| compound | space group | case | theory | result |
|---|---|---|---|---|
| Fe2Ni2Ir | P42/mnm | - | DFT (r2SCAN) | density 11.62 g/cm³; energy above competing phases 49 meV/atom; cohesive energy 5.26 eV/atom; states at Fermi level 0.37 per eV per atom |
| Fe2Ni | I4/mmm | - | DFT (r2SCAN) | largest atomic moment 2.95 μB; magnetisation 2.21 T; size of the spin polarisation at Fermi level 75 %; lead of parallel spins over the best other order 55 meV per magnetic atom |
| ScIrZnGa | F-43m | - | DFT (r2SCAN) | volume 15 Å³ per atom |
| Fe6NiRh4Ga | P2/m | - | DFT (r2SCAN) | largest atomic moment 3.31 μB; magnetisation 1.71 T; size of the spin polarisation at Fermi level 54 %; lead of parallel spins over the best other order 38 meV per magnetic atom |
| Cr4BO8 | Pnma | - | r²SCAN+U | shear modulus 127 GPa; Young's modulus 321 GPa |
| BaIr2Si2 | I4/mmm | - | DFT (r2SCAN) | shear modulus 63 GPa; Young's modulus 151 GPa |
| Rb3Y2(AsO4)3 | C2/c | - | DFT (r2SCAN) | electronic permittivity by r2SCAN 2.79 |
| K2TlBi2F10 | P4/mbm | (001) slab | DFT (r2SCAN) | surface energy 0.1 J/m² |